{"compound": "beta-Si3N4", "system": "Ge_N, charge -2, spin 1/2, on the N site with 3 Si at a mean 1.74 Å, about Cs symmetry, nucleus: N with 3 Si at 1.67 to 1.83 Å, 1.83 Å from the atom with the most spin, mean of 2 alike", "method": "HSE06", "remark": "this charge is never the stable one", "smallest-magnitude principal value of the ¹⁴N hyperfine tensor [MHz]": 61.8, "¹⁴N HFC principal value A_ii (second largest in magnitude) [MHz]": 62.2, "principal ¹⁴N hyperfine coupling constant of largest magnitude [MHz]": 73.2, "core spin-polarisation contribution to the ¹⁴N Fermi contact term [MHz]": -2.40}